With PBEsol, we obtain for ZnS (space group P63mc, no. 186) a static dielectric constant ε0 of 9.0. In experiments on ZnS (phase not stated), the static permittivity is 8.3 (300 K).
With PBEsol, we obtain for CoAuSe2 (space group P63/mmc, no. 194) (in the unit cell of AuCoS2) an electronic density of states near the Fermi level (within about 0.2 eV) of 0.329 states/eV per atom.
Calculations on Zn2CuMg (space group Cmmm, no. 65) with LDA (remark: doubtful: it includes the strain energy of another functional's geometry) yield an E_f of -0.05 eV atom⁻¹.
Calculations on LuPd4In (space group F-43m) with SevenNet-0 (machine-learned potential) (remark: without LO-TO splitting) yield a top zone-centre optical mode of 273 cm⁻¹.